MgFe2 (P63/mmc) by r2SCAN → density of states within about 0.4 eV of the Fermi energy 0.694 states/eV per atom, spin polarisation near the Fermi level -49.88 %, maximum site-projected spin moment 2.740 μ_B
AgCd2GaTe4 (No. 121), Zn substituting for Ga, 1/4 substitution by HSE06 → calculated largest energy gap near the Fermi level 1.362 eV, calculated energy gap between occupied and unoccupied states 0.000 eV
Zr2Co2Au (P4/mbm) by EV93 → density of states within about 0.2 eV of the Fermi energy 0.969 states/eV per atom
La2PtPd2 (No. 71), (001) surface plane, 4.0 Å slab by r2SCAN → vacuum work function 2.39 eV
magnesium nitride (Mg3N2) (No. 194), (10-10) surface plane, 9.0 Å slab by HSE12 → conduction band minimum below the vacuum level 2.53 eV
LaRhP (No. 109), Cl substituting for P, 1/10 substitution by r2SCAN → density of states within about 0.4 eV of the Fermi energy 0.508 states/eV per atom
Pd5AuCu2 (No. 139), neutral N in an interstitial position, 32 atoms per supercell by vdW-DF2 → density of states within about 0.4 eV of the Fermi energy 0.803 states/eV per atom
Y8CTe3S3 (No. 166), neutral Y-site vacancy (5-fold site), 30 atoms per supercell by r2SCAN → mean radial displacement of the defect's first coordination shell (positive outward) 0.040 Å, maximum atomic displacement in the host lattice 0.304 Å